| crystal | functional | remark | result |
|---|---|---|---|
| Ni(111): H2O2* → 2 OH* | harmonic transition-state theory on r2SCAN+rVV10//rev-vdW-DF2 | the same calculation in rev-vdW-DF2 missed its lab check on barriers; the saddle is mainly another motion than the bond's breaking | decadic logarithm of the forward rate coefficient in s⁻¹ at 200 °C 12.4; decadic logarithm of the forward rate coefficient in s⁻¹ at 300 °C 12.5; decadic logarithm of the forward rate coefficient in s⁻¹ at 400 °C 12.6; log10 of the reverse reaction rate per site in s⁻¹ at unit coverages and 300 °C -24.1; log10 of the reactive sticking probability at 300 °C 0.0 |
| elementary step CH3C(CH2)O* + * → CH3CO* + CH2* on Mo(110) | harmonic transition-state theory on rev-vdW-DF2 | this method missed its lab check on barriers | decadic logarithm of the forward rate coefficient in s⁻¹ at 200 °C 6.4; decadic logarithm of the forward rate coefficient in s⁻¹ at 300 °C 7.6; decadic logarithm of the forward rate coefficient in s⁻¹ at 400 °C 8.4; log10 of the reverse reaction rate per site in s⁻¹ at unit coverages and 300 °C 3.5 |